Calculations on ZrMoCN in P-6, hexagonal with DFT (PBEsol) yield a C33 of 512.7 GPa, a C44 of 114.8 GPa, a Hill-averaged Poisson ratio of 0.314, a polycrystalline longitudinal sound velocity of 7.292 km s⁻¹, a polycrystalline shear wave velocity of 3.796 km s⁻¹ and a θ_D from elastic constants of 554.1 K.
Calculations on ScZrRuAu in P4mm, tetragonal with DFT (PBEsol) yield a C33 of 175.4 GPa, a C44 of 50.85 GPa, an intraband plasma frequency ω_p (isotropic average) of 5.018 eV, an in-plane Drude plasma frequency of 4.771 eV, a Drude plasma frequency for light polarized along c of 5.477 eV and a ρ × λ (directional average) of 10.08 10⁻¹⁶ Ω m².
With DFT (PBEsol), we obtain for La3O4Br in P4/mmm, tetragonal a C33 of 68.10 GPa, a C44 of 2.56 GPa and a Hill-averaged Poisson ratio of 0.351.
Calculations on CsAcO2 in P6_3/mmc, hexagonal with DFT (PBEsol) yield a C33 of 89.07 GPa, a C44 of 13.13 GPa, a Hill-averaged Poisson ratio of 0.320, a polycrystalline longitudinal sound velocity of 3.654 km s⁻¹, a polycrystalline shear wave velocity of 1.879 km s⁻¹ and a θ_D from elastic constants of 223.1 K.
With DFT-LDA, we obtain for YCuOSe in P4/nmm, tetragonal a C33 of 121.5 GPa, a C44 of 32.78 GPa, a Hill-averaged Poisson ratio of 0.310, a polycrystalline longitudinal sound velocity of 4.879 km s⁻¹, a polycrystalline shear wave velocity of 2.560 km s⁻¹ and a θ_D from elastic constants of 342.6 K.
With DFT (PBEsol), we obtain for AuCu6Ge in P-6m2, hexagonal a C33 of 248.1 GPa, a C44 of 41.49 GPa, a Hill-averaged Poisson ratio of 0.361, a polycrystalline longitudinal sound velocity of 4.562 km s⁻¹, a polycrystalline shear wave velocity of 2.127 km s⁻¹ and a θ_D from elastic constants of 306.9 K.
Calculations on CGe3 in P-4m2, tetragonal with DFT (PBEsol) yield a C33 of 182.2 GPa, a C44 of 83.20 GPa, a Hill-averaged Poisson ratio of 0.239, a Vickers hardness (empirical model) of 9.670 GPa, a polycrystalline longitudinal sound velocity of 5.742 km s⁻¹ and a polycrystalline shear wave velocity of 3.362 km s⁻¹.
With HSE06 hybrid DFT, we obtain for SrZrPd2 in P4/mmm, tetragonal a C33 of 130.2 GPa, a C44 of 20.46 GPa, a Hill-averaged Poisson ratio of 0.315, a polycrystalline longitudinal sound velocity of 3.999 km s⁻¹, a polycrystalline shear wave velocity of 2.078 km s⁻¹ and a θ_D from elastic constants of 246.3 K.
Calculations on YRh3Sn2 in P6mm, hexagonal with DFT (PBEsol) yield a C33 of 263.5 GPa, a C44 of 62.12 GPa, an intraband plasma frequency ω_p (isotropic average) of 4.410 eV, an in-plane Drude plasma frequency of 2.969 eV, a Drude plasma frequency for light polarized along c of 6.380 eV and a ρ × λ (directional average) of 19.69 10⁻¹⁶ Ω m².
Calculations on Mg3RhCu2 in P4/mmm, tetragonal with DFT-LDA yield a C33 of 116.2 GPa, a C44 of 72.82 GPa, a Hill-averaged Poisson ratio of 0.310, a polycrystalline longitudinal sound velocity of 5.154 km s⁻¹, a polycrystalline shear wave velocity of 2.705 km s⁻¹ and a θ_D from elastic constants of 370.7 K.
Calculations on Zr5NbAu2 in P-4m2, tetragonal with HSE06 hybrid DFT yield a C33 of 276.7 GPa, a C44 of 61.37 GPa, a Hill-averaged Poisson ratio of 0.273, a polycrystalline longitudinal sound velocity of 4.914 km s⁻¹, a polycrystalline shear wave velocity of 2.748 km s⁻¹ and a θ_D from elastic constants of 334.4 K.
Calculations on MgZn5S4Te2 in P3m1 with DFT (PBEsol) yield a C33 of 122.7 GPa, a C44 of 13.50 GPa, a Hill-averaged Poisson ratio of 0.336, a polycrystalline longitudinal sound velocity of 4.488 km s⁻¹, a polycrystalline shear wave velocity of 2.231 km s⁻¹ and a θ_D from elastic constants of 263.7 K.
Calculations on LiInGeF6 in P312, trigonal with LC-ωPBE yield a C33 of 43.69 GPa, a C44 of 7.76 GPa, a Hill-averaged Poisson ratio of 0.328, a polycrystalline longitudinal sound velocity of 3.367 km s⁻¹, a polycrystalline shear wave velocity of 1.704 km s⁻¹ and a θ_D from elastic constants of 226.2 K.
Calculations on Cs2NaTa3O9 in P-3m1, trigonal with DFT (PBEsol) yield a C33 of 327.5 GPa, a C44 of 133.3 GPa, a Hill-averaged Poisson ratio of 0.244, a polycrystalline longitudinal sound velocity of 6.624 km s⁻¹, a polycrystalline shear wave velocity of 3.856 km s⁻¹ and a θ_D from elastic constants of 538.3 K.
With DFT (PBEsol), we obtain for Pd3Sn2S2 in R-3m, rhombohedral a C33 of 170.9 GPa, a C44 of 27.93 GPa, a Hill-averaged Poisson ratio of 0.355, a polycrystalline longitudinal sound velocity of 3.791 km s⁻¹, a polycrystalline shear wave velocity of 1.796 km s⁻¹ and a θ_D from elastic constants of 226.1 K.
Calculations on BaPdGeSi2 in I4mm with DFT (PBEsol) yield a C33 of 135.6 GPa, a C44 of 56.97 GPa, an intraband plasma frequency ω_p (isotropic average) of 4.793 eV, an in-plane Drude plasma frequency of 5.298 eV, a Drude plasma frequency for light polarized along c of 3.577 eV and a ρ × λ (directional average) of 16.52 10⁻¹⁶ Ω m².